rutile-type ZrO2 in P42/mnm, at 2 GPa
functional: HSE
calculated Eg: 5.19 eV
observed: ZrO2 (phase not stated) at ambient pressure: band gap 6.0 eV (298 K)

ordered Sr0.75Ca0.25F2 in I4/mmm, No. 139
functional: GGA-PBEsol
softest optical mode frequency at q = 0 (negative if unstable): 118.8 cm^-1

Mg2HfTiN4 in P2/m
functional: r²SCAN
mean atomic volume: 10.5 Å³ per atom

ordered InSe2.5S0.5 in P1, No. 1
functional: HSE06+D3(BJ)
bulk modulus B0: 25 GPa

InGaZnO4 in R3m, No. 160, uniaxial strain ∥ [0001]: -2%
functional: r²SCAN
remark: without LO-TO splitting
highest Γ-point phonon frequency: 668 cm^-1

Sr3Ca3Pt3Ag2Au in C2, -1.2% biaxial strain in the (100) plane
functional: HSE
calculated Eg: 0.00 eV

isoferroplatinum (FePt3), uniaxial strain ∥ [110]: +3%
functional: PBEsol+DMFT
remark: not the ground state
maximum PM-phase persistent d-shell moment: 2.925 Bohr magnetons
maximum instantaneous local moment of a d shell: 3.059 Bohr magnetons

MgY2ZrN4 in I-42m, No. 121, lattice parameters set to MgIn2ZrN4 values
functional: r²SCAN
softest optical mode frequency at q = 0 (negative if unstable): 176.2 cm^-1
mean clamped-ion dielectric constant: 6.018
polarization-averaged long-wavelength refractive index: 2.453
Δn (ne − no): 0.059

SiAsH in R3m
functional: HSE06+D3(BJ)
calculated Eg: 2.81 eV

Ag2AlSn in P4/mmm
functional: r²SCAN
electronic DOS in a window of about ±0.2 eV centered on the Fermi energy: 0.295 states/eV per atom
intraband plasma frequency ωp (isotropic average): 8.530 eV
free-carrier plasma energy in the ab plane: 8.778 eV
c-axis Drude plasma frequency: 8.012 eV
ρ × λ (directional average): 9.261 10⁻¹⁶ Ω m²
basal-plane resistivity scaling figure of merit (ρ0λ): 8.612 10⁻¹⁶ Ω m²

CoAlRuCu in I4/mmm, No. 139
functional: GGA-PBEsol
remark: doubtful: the cell and its end members may not have kept one structure
mixing energy relative to CoRu2Cu and CoAl2Cu in the P4/mmm structure: -62.12 meV per atom

post-perovskite MgGeO3, uniaxial strain ∥ [010]: +0.75%
functional: optB88-vdW
E(ε) − E(0): 0.428 meV per atom
σ_uniaxial (tensile > 0): 2.244 GPa